With HSE06 ΔSCF on r2SCAN+rVV10 geometries, we obtain for a C atom (in C6H18N3Sn; bonded to 3 H and N; one of 6 alike) of the adsorbed product of the step O-H* + Sn(NMe2)4 → O-Sn(NMe2)3* + HNMe2 on α-cristobalite SiO<sub>2</sub>(101) slab with single (Q3) silanols at a coverage of 4.9 nm⁻² (adsorption density 0.61 nm⁻²) (remark: its lab check passed, but had no case like this; the product may have lower forms) a C 1s binding energy (referenced to the vacuum level of the adsorbate-free surface, calibrated to one measured line) of 291.44 eV.